Simulation summary

Formula, Space group, Case, Functional, Result, experimental value
Sr4Cd4SiGe3, I4mm, on the lattice of Ca4Cd4SiGe3, PBEsol, softest optical mode frequency at q = 0 (negative if unstable) 70.90 cm⁻¹, -
HfZr2Cu, P4/mmm, (001)-plane biaxial strain: +1.6%, PET-OMat-S (machine-learned potential), softest optical mode frequency at q = 0 (negative if unstable) 95.73 cm⁻¹, -
Pd4Ni, I4/mmm, uniaxial strain ∥ [110]: -2%, MEAM (force field), softest optical mode frequency at q = 0 (negative if unstable) 76.22 cm⁻¹, -
Ta2WTi3, Amm2, -, PET-MAD-S 1.6 (machine-learned potential), softest optical mode frequency at q = 0 (negative if unstable) 67.55 cm⁻¹, -
TiTaCu, P4/nmm, 6 GPa, SevenNet-l3i5 (machine-learned potential), softest optical mode frequency at q = 0 (negative if unstable) 85.28 cm⁻¹, -
δ1-molybdenum mononitride, -, under +1.2% shear between [11-20] and [0001], HSE06, softest optical mode frequency at q = 0 (negative if unstable) 503.1 cm⁻¹, -
Ga3Al2N4Sb, R3m, -, r2SCAN, softest optical mode frequency at q = 0 (negative if unstable) 36.66 cm⁻¹, -
Mg4NbPN6, Cm, lattice parameters set to Mg4AsPN6 values, r2SCAN, softest optical mode frequency at q = 0 (negative if unstable) 193.8 cm⁻¹; one-third of the trace of the high-frequency dielectric tensor 4.716; long-wavelength index of refraction (isotropic average) 2.172, -
Ga2CO, I-42d, -, PBEsol, softest optical mode frequency at q = 0 (negative if unstable) 143.2 cm⁻¹, -
ErTlSe2, R-3m, -, SevenNet-l3i5 (machine-learned potential), softest optical mode frequency at q = 0 (negative if unstable) 35.49 cm⁻¹, -
silicon carbide, Pnnm, 3 GPa, r2SCAN, "softest optical mode frequency at q = 0 (negative if unstable) 202.7 cm⁻¹; κ_l,avg (300 K) 325.0 W/m·K; direction-averaged lattice contribution to the thermal conductivity at 300 K with every element isotopically pure 361.4 W/m·K", "SiC (6H, P63mc) at ambient pressure: thermal conductivity = 4.9 W/(cm K) (298 K)"
HgMg2ZnSeTe3, Amm2, -, PET-MAD-S 1.6 (machine-learned potential), softest optical mode frequency at q = 0 (negative if unstable) 24.86 cm⁻¹, -
ScRhPtSn, I-4m2, -, PBEsol, softest optical mode frequency at q = 0 (negative if unstable) 98.98 cm⁻¹; e-ph resistivity at 300 K (I ∥ ab) 53.78 μΩ·cm; phonon resistivity ρ_ph parallel to c at T = 300 K 18.93 μΩ·cm; electron-phonon coupling strength λ 0.200; electronic mean free path ℓ at 300 K 10.02 nm, -
Au2In2BiSb, P-4m2, "(001) biaxial strain, ε_∥ = +3%, ε_⊥ = 0", PBEsol, softest optical mode frequency at q = 0 (negative if unstable) 37.25 cm⁻¹, -
ordered Mg0.5Cd0.5S0.5Se0.5, P3m1, 8 GPa, PET-OMat-S (machine-learned potential), softest optical mode frequency at q = 0 (negative if unstable) 35.93 cm⁻¹, -
NbNi4, I4/m, -, PBEsol, softest optical mode frequency at q = 0 (negative if unstable) 184.6 cm⁻¹, -